ordered Zr0.5Ti0.5TaMo3 (Amm2) by DFT (PBEsol) -> average volume per atom 16.3 A^3/atom